Pb2Ge5Si5 in P3m1 by MACE-MPA-0 (machine-learned potential) -> atomic volume 24.9 A^3/atom
Ti3Nb in No. 44, -3% biaxial strain in (100), no Poisson relaxation by DFT-PBE -> mean distance to the closest neighbouring atom 2.675 Å, shortest Ti–X distance (X in the first shell) 2.660 Å, longest Ti–neighbour distance in the first coordination sphere 2.952 Å